Calculated properties

According to DD-PBE0 on HSE06 geometries, Sc on Mg's site next to a vacancy of Mg in MgO (space group Fm-3m) (charge +2, spin 3/2, about C2v symmetry, nucleus: Mg with 6 O at 2.03 to 2.20 Å, 4.78 Å from the atom with the most spin, mean of 2 alike) (remark: the isotropic part lacks core polarization) has a ²⁵Mg Fermi contact term a_iso of 1.37 MHz and an anisotropic ²⁵Mg hyperfine coupling constant b (A∥ = a + 2b) of -0.23 MHz.